Calculated properties

* CsTlClI (space group P4mm), (110) surface, 17.1 Å film: PBEsol calculated band gap 2.66 eV
* ordered Sn0.5Ge0.5 (space group P-3m1, #164), neutral interstitial Ge, Ge-rich limit, 36-atom supercell: LDA (remark: doubtful) formation energy E_f 0.70 eV
* ordered CdSe0.625Te0.375 (space group Cm, #8), Br incorporated on the Se sublattice (site 1 of 5), 1-in-10 replacement: PBEsol energy of substitution 0.47 eV
* Al2AsP (space group Pmc21), (010) surface, 20.4 Å film: PBE valence band maximum below the vacuum level 5.35 eV